{"formula": "CsKTeSe", "sg": "P3m1", "case": "+2.4% strain along [11-20], no Poisson relaxation", "xc": "DFT-LDA", "electron effective mass [m_e]": 0.24}
{"formula": "BaZnO2", "sg": "P3121", "case": "-2.4% biaxial strain in the (10-10) plane", "xc": "optB88-vdW", "electron effective mass [m_e]": 0.37}
{"formula": "Ac2HfN2S2", "sg": "I4/mmm", "case": "+3% uniaxial strain along [001], other dimensions held", "xc": "MN15-L", "electron effective mass [m_e]": 0.41}
{"formula": "SnSe", "sg": "P21/m", "case": "-2% uniaxial strain along [100]", "xc": "SOGGA", "remark": "doubtful", "electron effective mass [m_e]": 0.20}
{"formula": "CoAu₃C₆N₆", "sg": "P-31m", "xc": "revTPSS", "electron effective mass [m_e]": 1.57}
{"formula": "Ga₄Al₃P₂As₅", "sg": "Imm2", "xc": "vdW-DF2", "electron effective mass [m_e]": 0.10}
{"formula": "Al4As3Sb", "sg": "R3m", "case": "-2% uniaxial strain along [0001]", "xc": "r²SCAN", "electron effective mass [m_e]": 0.33}
{"formula": "Mn3WO6", "sg": "R-3", "xc": "TASK", "remark": "not the ground state", "electron effective mass [m_e]": 1.20}
{"formula": "Li₃CrO₃H₃", "sg": "R3", "xc": "TASK", "remark": "doubtful", "electron effective mass [m_e]": 4.51}
{"formula": "LaYAl₂O₆", "sg": "Imm2", "case": "under 12 GPa", "xc": "LAK", "electron effective mass [m_e]": 0.72}
{"formula": "CaAg₂SnTe₄", "sg": "I-42m", "xc": "EV93", "electron effective mass [m_e]": 0.24}
{"formula": "Sc₃Ga₂N₅", "sg": "I-4m2", "xc": "r²SCAN", "electron effective mass [m_e]": 0.85}